Simulation summary

LaCu₂BiO₂Se₂ in No. 99, +1.5% biaxial strain in the (100) plane, other dimensions held by rMS-RPBEl => ΔE vs. the undeformed cell 3.405 meV/atom, average in-plane stress (tensile positive) 2.472 GPa
Ga₂S₂Se in No. 9, -1% biaxial strain in the (001) plane by r2SCAN => ΔE vs. the undeformed cell 1.042 meV/atom, average in-plane stress (tensile positive) -0.734 GPa
RbBa2TaO5 in Immm, +0.8% biaxial strain in the (010) plane by r2SCAN => ΔE vs. the undeformed cell 1.451 meV/atom, average in-plane stress (tensile positive) 1.613 GPa
BaPd₂Sn₂ in No. 12, +1.6% uniaxial strain along [100] by MACE-MPA-0 (machine-learned potential) => ΔE vs. the undeformed cell 0.989 meV/atom, uniaxial normal stress (compression negative) 0.744 GPa
Al in No. 225, -3.6% uniaxial strain along [111], other dimensions held by PET-OMat-S (machine-learned potential) => ΔE vs. the undeformed cell 8.619 meV/atom, uniaxial normal stress (compression negative) -4.916 GPa
alpha-Pt₂Si, -2% uniaxial strain along [001] by MACE-MPA-0 (machine-learned potential) (remark: doubtful) => ΔE vs. the undeformed cell 2.817 meV/atom, uniaxial normal stress (compression negative) -3.138 GPa
Ir₂CuZn in No. 99, +1.5% uniaxial strain along [100] by MACE-MPA-0 (machine-learned potential) => ΔE vs. the undeformed cell 2.584 meV/atom, uniaxial normal stress (compression negative) 3.902 GPa
B1 TaC, +2.25% shear strain between [001] and [110] by PET-OMAD-S (machine-learned potential) => ΔE vs. the undeformed cell 1.870 meV/atom, shear stress component 2.420 GPa
NiCu₂In₄ in No. 166, +3% biaxial strain in the (0001) plane by r2SCAN-L (remark: doubtful) => ΔE vs. the undeformed cell 8.216 meV/atom
ordered SnS₀.₂Se₀.₆Te₀.₂ in No. 160, -0.75% uniaxial strain along [0001] by r2SCAN => ΔE vs. the undeformed cell 6.388 meV/atom, uniaxial normal stress (compression negative) 1.204 GPa
PbHfO₃ in No. 160, -0.75% biaxial strain in the (0001) plane by r2SCAN => ΔE vs. the undeformed cell 1.671 meV/atom, average in-plane stress (tensile positive) -2.315 GPa
ordered GaTe₀.₅S₀.₅ in No. 186, +2.4% biaxial strain in the (0001) plane by r2SCAN+D4 => ΔE vs. the undeformed cell 9.416 meV/atom, average in-plane stress (tensile positive) 2.400 GPa
YInO3 in Pnma, +0.75% shear strain between [001] and [010] by MACE-MPA-0 (machine-learned potential) => ΔE vs. the undeformed cell 0.109 meV/atom, shear stress component 0.351 GPa
B₃As₂Sb in No. 156, -0.75% biaxial strain in the (10-10) plane by PET-OMat-S (machine-learned potential) => ΔE vs. the undeformed cell 1.525 meV/atom, average in-plane stress (tensile positive) -2.155 GPa
RbK2NaBr4 in P2/m, +3% biaxial strain in the (001) plane by optPBE-vdW => ΔE vs. the undeformed cell 3.857 meV/atom, average in-plane stress (tensile positive) 0.602 GPa
SeTe₂ in No. 1, -1% biaxial strain in the (001) plane by rVV10 => ΔE vs. the undeformed cell 1.745 meV/atom, average in-plane stress (tensile positive) -0.889 GPa